DFT results

formula & space group & case & method & remark & result \\
\hline
ZnO & P6$_3$mc & wurtzite, [2$\bar{1}$$\bar{1}$0] tension under constant 2 GPa hydrostatic tensile stress, other stress components relaxed, stress and strain relative to the hydrostatic state & r2SCAN & - & length of the most stretched Zn–O bond at 0% tensile strain 1.982 Å; length of the most stretched Zn–O bond at 1% tensile strain 1.984 Å; length of the most stretched Zn–O bond at 2.5% tensile strain 1.988 Å; length of the most stretched Zn–O bond at 5% tensile strain 1.996 Å; length of the most stretched Zn–O bond at 7.5% tensile strain 2.005 Å; length of the most stretched Zn–O bond at 10% tensile strain 2.016 Å \\
scission of surface-bound Al(CH$_3$)F$_2$ into surface-bound AlF$_2$ and CH$_3$ on Mo(110) & - & - & r²SCAN+rVV10//rev-vdW-DF2 & the same calculation in rev-vdW-DF2 missed its lab check; no saddle, as the path falls straight to the products & barrier along the proposed path, relative to the adsorbed reactant 0.16 eV \\
Ir(111), with a quarter layer of O in fcc hollows (2×2) & - & C atom (bonded to H and C, and to O of the surface) of intact adsorbed C2H2, coverage 0.98 per nm² & PBEsol ΔSCF on r²SCAN+rVV10 geometries & not checked against measurements; a bond of the surface opens & vacuum-referenced C 1s binding-energy shift ΔE$_b$ (adsorbate-free work function φ added) from C attached to H and C in gaseous C$_2$H$_2$ -0.64 eV \\
Si vacancy decorated with 2 H atoms near the interface of SiO$_2$ on Si-strained Si$_{0.75}$Ge$_{0.25}$(001) & - & d$_{int}$ = 3.5 Å (in Si$_{0.75}$Ge$_{0.25}$, from interface #1) & TASK & one site in one model; shallow levels aren't counted & preferred charge state in the p-type limit (Fermi level at the Si$_{0.75}$Ge$_{0.25}$ VBM) 0.00 e; q(E$_F$ = E$_{CBM}$), Si$_{0.75}$Ge$_{0.25}$ -2 e \\
AlN(000$\bar{1}$)-(2×2)-Al_ad, clean surface & - & reaction Zn(C2H5)2(g) → ZnC2H5* + C2H5* (dissociative adsorption; ZnC2H5 goes to the N rest atom and C2H5 to the Al adatom) at an adatom and the nearest rest atom (bare Al and bare N), 1.00 nm² surface cell & ωB97M-V//r²SCAN+rVV10 & not checked against measurements & pre-reaction adsorption energy, negative when bound -2.52 eV; E$_{rxn}$ (product vs. separated reactants) -3.70 eV \\
SiO$_2$ α-quartz (0001) surface with 9.7 geminal SiOH per square nanometre after addition of 2.8 HCl per square nanometre & - & one impact of a neutral 25 eV Ar atom, incident along the surface normal, aim point 0.1 Å from the topmost Si, trajectory 1.83 Å from one H (1.2 Å above the top) and 1.46 Å from another H (0.7 Å above the top), T = 0 K & PBEsol on r²SCAN geometries & not checked against measurements; a longer run might end differently; one trajectory, not a mean & permanent energy change of the relaxed substrate and any sputtered or scattered species at rest, referenced to the unbombarded substrate and free projectile 3.60 eV \\
a single Zr adatom at a close-packed step of Cu(100) & - & - & transition-state theory on r²SCAN+rVV10 & this method missed its lab check on barriers; the adatom is metastable, as it's lower once it enters or rearranges the surface & hopping rate per path for step descent at 25 °C 2.8e-08 s⁻¹; hopping rate per path for step descent at 100 °C 0.00031 s⁻¹; hopping rate per path for step descent at 250 °C 13 s⁻¹; hopping rate per path for step descent at 400 °C 4600 s⁻¹ \\
P substituting for Nb in amorphous Ni$_{60}$Nb$_{40}$ & - & mean of the per-site values & RPBE on r²SCAN geometries & not checked against measurements; a learned potential made the glass; only 2 sites gave a value & energy of substitution with P and Nb chemical potentials taken from the bulk elements -0.37 eV \\
CH$_3$CH$_2$I(a) → CH$_2$CH$_2$I(a) + H(a) on the Rh(111) surface with a preadsorbed fluorine density of 9.9 atoms/nm² & - & surface cell area 1.01 nm² & harmonic transition-state theory on rev-vdW-DF2 & this method missed its lab check on clean surfaces' barriers; the barrier may be too high, as the path starts above the reactants' lowest state & log10 k$_f$(200 °C) in s⁻¹ 2.4; log10 k$_f$(300 °C) in s⁻¹ 4.0; log10 k$_f$(400 °C) in s⁻¹ 5.2; common logarithm of the rate constant of the back reaction in s⁻¹ per site, at 300 °C and unit coverages 8.7 \\
hexagonal La$_2$O$_3$ & - & carbon-for-oxygen substitution (C$_\text{O}$), total magnetization (μB): 1 for q = -1, 0 for q = -2 & r2SCAN & the host also self-traps holes; such energies were too low in their lab check & vertical optical emission energy, defect to valence band, charge -2 before capture 2.27 eV; vertical photoionization energy for hole emission from charge state -1 3.62 eV \\
Si₂N dangling-bond center near the Si(001)–Si$_3$N$_4$ interface after H addition & - & a-Si$_3$N$_4$ side of interface 2, d = 3.3 Å & r2SCAN & one site in one model; a lower structure may be missing; not checked against measurements & E$_B$ for H relative to H_i 4.3 Å into a-Si$_3$N$_4$ (E$_F$ at Si VBM, E$_B$ > 0 bound) 1.73 eV; H passivation (binding) energy vs. interstitial H at 4.3 Å depth in amorphous Si$_3$N$_4$, E$_F$ − E$_V$ = E$_g$/2 in Si, positive if bound 1.73 eV; binding energy of H relative to an interstitial H 4.3 Å into the amorphous Si$_3$N$_4$, E$_F$ at the conduction-band minimum of Si (positive = bound) 1.62 eV \\
the reaction Ni(CH2CHCH2)(Cp)* → Ni(Cp)* + CH2CHCH2* on Ni/Si-terminated NiSi(111) precovered with 1.9 (Cp) per nm² & - & 1.54 nm² cell & harmonic transition-state theory on optB88-vdW//rev-vdW-DF2 & the same calculation in rev-vdW-DF2 missed its lab check on clean surfaces' barriers; DFT didn't follow the whole path; may be too fast, as any rise to the separated fragments isn't counted & log10 k$_f$(200 °C) in s⁻¹ 11.9; log10 k$_f$(300 °C) in s⁻¹ 12.1; log10 k$_f$(400 °C) in s⁻¹ 12.3; common logarithm of the reaction probability per surface collision from the gas phase at 300 °C, layer blocking not included 0.0 \\
the reaction SiH3Cl* → SiH2Cl* + H* on Si-terminated TaSi2(10-12) precovered with 6.5 I per nm² & - & 1.53 nm² cell & harmonic transition-state theory on RPBE//rev-vdW-DF2 & the barrier may be far too high, as the path may not begin at the reactant's lowest pose; the surface itself rearranges; the layer rearranges into a higher form than its reference, and a lower one may exist; the search may have missed a lower arrangement of the layer; getting through the layer probably has a higher barrier & common logarithm of the reaction probability per surface collision from the gas phase at 300 °C, layer blocking not included -21.1 \\
reaction Ru(dmpd)2* + O* → Ru(dmpd)* + CH3C(CH2)CHC(CH3)CH2O* on Ru(0001) & - & dmpd: 2,4-dimethylpentadienyl & harmonic transition-state theory on RPBE//rev-vdW-DF2 & the path may rise further; only an estimate, as no saddle converged & base-10 logarithm of the per-site forward rate constant in s⁻¹ at 200 °C and unit coverages 4.8; base-10 logarithm of the per-site forward rate constant in s⁻¹ at 300 °C and unit coverages 5.9; base-10 logarithm of the per-site forward rate constant in s⁻¹ at 400 °C and unit coverages 6.7; common logarithm of the rate constant of the back reaction in s⁻¹ per site, at 300 °C and unit coverages -2.1 \\
hydroxylated monoclinic HfO2(-111), with 2.3 terminal OH and 2.3 bridging OH per nm² & - & band of the O-H stretch of hydrogen-bonded OH bonded to two Hf (the 3rd highest in wavenumber of 3 such; one mode per cell) at the reacting site after the step O-H* + TiCl4 → O-TiCl3* + HCl, 1.3 nm² cell & rev-vdW-DF2 & such values missed their lab check in r2SCAN+rVV10; the product may have lower forms & vibrational frequency in the harmonic approximation 2895 cm-1 \\
ZrSiO$_4$ & I4$_1$/amd & lanthanum-for-zirconium substitution (La$_\text{Zr}$), charge +1, spin 1, about C1 symmetry, nucleus: O with 1 Si at 1.68 Å, 1 Zr at 2.23 Å and 1 La at 2.60 Å, 5.15 Å from the atom with the most spin & HSE06 & the defect's images may have set the spin's place & PAW-sphere p spin population of the atom 0.444 electrons \\
outward diffusion of O at the W(110) surface & - & the most weakly bound atom of an adsorbed layer of 10.5 O atoms/nm² (6 per cell), with the others left on the surface, from its most stable site 2.15 to 4.3 Å deep to that up to 2.15 Å deep & rev-vdW-DF2 & not checked against measurements; not the effective barrier, as the route passes a lower minimum that would trap the atom & transition-state energy relative to the initial state, excluding zero-point energy 0.66 eV \\
hexagonal GaN & - & calcium-for-gallium substitution neighboring a magnesium-for-gallium substitution (Ca$_\text{Ga}$–Mg$_\text{Ga}$), most favourable atomic arrangement for each defect charge & r2SCAN & not checked against measurements & (0/-1) thermodynamic transition level above the valence band edge 0.20 eV; dε(0/-1)/dP, referenced to the VBM 1 meV/GPa; pressure coefficient of the energy separation from the (0/-1) level up to the CBM 35 meV/GPa \\
an extra Co atom in amorphous La2O3 & - & Fermi level at mid-gap & r²SCAN+rVV10 on r²SCAN geometries & not checked against measurements; a learned potential made the glass & thermodynamically stable charge state 1 e \\
a-InGaO (In:Ga = 1:1) & - & O atom (bonded to 1 In and 2 Ga; 2.89 Å from the defect) at an O vacancy (charge +2; the missing O was bonded to 1 In and 2 Ga; nearest metals Ga at 1.8 Å, Ga at 2.3 Å, In at 2.5 Å, In at 3.1 Å and In at 3.4 Å) & r2SCAN & such values missed their lab check; a learned potential made the glass & ¹⁷O NMR quadrupolar coupling parameter C_Q 5.65 MHz; asymmetry parameter η of the electric field gradient tensor 0.20 \\
amorphous In-Ga-Zn-O (In:Ga:Zn = 1:4:1) & - & Ga atom (bonded to 5 O; 3.72 Å from the defect) at an O vacancy holding one H (charge +1; as H on metal; the missing O was bonded to 1 In, 1 Ga and 1 Zn; nearest metals Ga at 1.9 Å, In at 2.2 Å, Zn at 2.2 Å, Ga at 3.4 Å and Ga at 3.6 Å) & r2SCAN & such values missed their lab check; a learned potential made the glass & ⁷¹Ga C_Q -7.8 MHz; asymmetry parameter η of the electric field gradient tensor 0.44 \\
a-InGaO (In:Ga = 1:5) & - & Ga atom (neighbours O at 1.81, 1.88 and 1.93 Å; nearest metal Ga at 2.79 Å; 1.62 Å from the defect) with the most spin in its sphere at an O vacancy with one H 3.0 Å away (charge 0; as H on metal; the missing O was bonded to 3 Ga; the metals nearest to the vacant site are Ga at 1.6 Å, Ga at 1.8 Å, Ga at 2.2 Å, Ga at 3.5 Å and Ga at 3.5 Å) & HSE06 on r²SCAN geometries & not checked against measurements; a learned potential made the glass; this method's Ga and In couplings were 30 to 70% too small in two measured radicals; the isotropic part lacks core polarization; this form is never the stable one in HSE06 & isotropic component of the ⁶⁹Ga hyperfine coupling tensor 2078 MHz; principal hyperfine parameter A$_{ii}$(⁶⁹Ga), smallest by absolute value 2005 MHz; principal ⁶⁹Ga hyperfine coupling constant of intermediate magnitude 2008 MHz; largest-magnitude principal component of the gallium-69 hyperfine interaction 2222 MHz \\
single Sb atom adsorbed at the B step edge (triangular microfacet) of Au(111) & - & - & transition-state theory on RPBE with r²SCAN+rVV10's prefactor & the same calculation in r2SCAN+rVV10 missed its lab check on barriers & hopping rate per path for step descent at 25 °C 43 s⁻¹; hopping rate per path for step descent at 100 °C 6400 s⁻¹; hopping rate per path for step descent at 250 °C 1.9e+06 s⁻¹; hopping rate per path for step descent at 400 °C 4.5e+07 s⁻¹ \\
HfZrO4 & Pc & La on Zr's site next to La on Zr's site, polar orthorhombic phase, Hf and Zr in alternate (001) planes, charge -1, spin 1/2, about C1 symmetry & HSE06 & this charge is never the stable one & total hafnium spin population -0.01 electrons; total lanthanum spin population 0.03 electrons; total oxygen spin population 0.99 electrons; total zirconium spin population -0.02 electrons \\
amorphous InGaZnO$_4$ with 6.9 OH/nm² & - & band of the C-C stretch of CH3 bonded to C (mixed with the O-C stretch of CH2 bonded to C and O; the higher in wavenumber of 2 such; one mode per cell) at the reacting site after the step O-H* + Si(OEt)4 → O-Si(OEt)3* + EtOH, cell area 1.2 nm² & PBEsol & one small patch, and a learned potential made the glass; the product may have lower forms & average bond length for the stretching mode 1.512 Å \\
amorphous In-Ga-Zn oxide (In:Ga:Zn = 2:1:3) & - & O atom (bonded to 1 In and 3 Zn at 2.03 to 2.21 Å), defect-free, quenched sample 5 & HSE06 on r²SCAN geometries & such values missed their lab check; a learned potential made the glass & ¹⁷O NMR quadrupolar coupling parameter C_Q -3.03 MHz \\
gaseous W(Si(CH3)3(O))ClF4 & - & - & ωB97X-D3(BJ) & - & permanent electric dipole moment (μ) 5.61 D \\
reaction Hf(cyclo[CCHCHCHCH])CpCl* → Hf(cyclo[CCHCHCHCH])(Cp)* + Cl* on Hf/N-terminated HfN(100) & - & - & rev-vdW-DF2 & this method missed its lab check & barrier height from the adsorbed reactant to the transition state 0.99 eV \\
acid-base equilibrium Cd(C$_5$H$_7$O$_2$)(H$_2$O)$_5$⁺ = Cd(C$_5$H$_7$O$_2$)(OH)(H$_2$O)$_2$⁰ + 2 H$_2$O + H⁺ in aqueous medium & - & ligand, in any protonation state: acetylacetonate & ωB97M-V/SMD//B3LYP-D4 with no outer waters and a literature proton hydration energy & this method missed its lab check; the method's mean absolute error on like measurements is 4.1 log units & acid ionization constant (pK_a) at 25 °C 6.8; standard reaction Gibbs energy at 25 °C 38.9 kJ mol⁻¹ \\
TiN & Fm-3m & cleavage through a sheet of interstitial C in the (100) plane, 2.79 C per nm² or 1 per 4 primitive cells of the plane, neutral cell, cut between atomic planes 2.12 Å apart, with Ti and N outermost on both sides & r2SCAN & - & normal traction T$_n$ at rigid opening δ = 0.25 Å 23.3 GPa; normal traction T$_n$ at rigid opening δ = 0.37 Å 25.0 GPa; normal traction T$_n$ at rigid opening δ = 0.45 Å 24.4 GPa; normal traction T$_n$ at rigid opening δ = 0.65 Å 20.5 GPa; normal traction T$_n$ at rigid opening δ = 0.9 Å 14.8 GPa; normal traction T$_n$ at rigid opening δ = 1.4 Å 6.72 GPa \\
near-interfacial O_i defect in an a-HfO$_2$/a-InGaZnO$_4$ stack & - & interface 1, depth 3.8 Å (a-HfO$_2$), coordinated by 3 Hf at charge +2 and by 1 Ga, 2 Hf, 1 In at charge -2 & HSE06 & one site in one model; a metastable level; the defect moves or rebonds away from this site; this method missed its lab check & E$_t$ − E$_v$ (+1/0), a-InGaZnO$_4$ 1.12 eV; trap level (+1/0) below E$_C$ of a-InGaZnO$_4$ 1.51 eV; E$_t$ − E$_v$ (+1/0), a-HfO$_2$ 0.81 eV; trap level (+1/0) below E$_C$ of a-HfO$_2$ 4.75 eV \\
As$_2$Se$_3$ & C2/m & tantalum interstitial (Ta$_\text{i}$) & HSE06 & a lower state may be missing; the guest may have taken a host atom's site; a charge may not be stable; a further charge may be stable; this method missed its lab check & upper limit of the stable charge-state range 5 e \\